HISS predicts that orthorhombic strontium zirconium trioxide (space group No. 62) (+2% biaxial (001) strain at constant perpendicular cell length) has a calculated lowest direct bandgap of 6.013 eV.